Compound & System & Functional & Remark & Log10 of the rate constant in cm³ molecule⁻¹ s⁻¹ (100 °C, high-pressure limit) & Log10 of the rate constant in cm³ molecule⁻¹ s⁻¹ (200 °C, high-pressure limit) & Log10 of the rate constant in cm³ molecule⁻¹ s⁻¹ (300 °C, high-pressure limit) & Log10 of the rate constant in cm³ molecule⁻¹ s⁻¹ (400 °C, high-pressure limit) \\
\hline
gas-phase reaction NH3 + SiCl(OSiH3)3 → HCl + Si(NH2)(OSiH3)3 & second reactant: a molecular model of a chloride; surface modeled: silica & transition-state theory with Eckart tunneling on PBE0-D3(BJ)//ωB97X-D3(BJ) & not checked against measurements & -19.7 & -18.6 & -17.8 & -17.2 \\
gas-phase oxidative addition Ir(C2H4)Cp + CH4 → IrH(C2H4)(CH3)Cp & - & transition-state theory with Eckart tunneling on PBE0-D3(BJ)//ωB97X-D3(BJ) & the same calculation in ωB97M-V missed its lab check on rates; overstated, as the saddle lies below the reactants; may be far slower at low pressure & -9.6 & -10.1 & -10.6 & -10.9 \\